formula, case, functional, remark, "log10 of the backward rate constant in s⁻¹ (300 °C, per site at unit coverages)"
CH₃CH₂I* → C₂H₅* + I* on Ru(0001) already carrying 11.8 × 10¹⁴ F adatoms/cm², 1.02 nm² cell, harmonic transition-state theory on r2SCAN+rVV10//rev-vdW-DF2, "the same calculation in rev-vdW-DF2 missed its lab check on clean surfaces' barriers; the layer rearranges into a higher form than its reference, and a lower one may exist; the barrier may be far too high, as the path may not begin at the reactant's lowest pose; only an estimate, as no saddle converged", -1.1